Calculated properties

gallium arsenide (GaAs) (F-43m, #216) (under (001)[110] shear, all other stress components relaxed) was studied in r²SCAN, where its smallest gallium–arsenic separation at maximum stress between atoms that were neighbours at zero strain equals 2.37 Å and its length of the longest original Ga–As bond at the stress maximum equals 2.71 Å.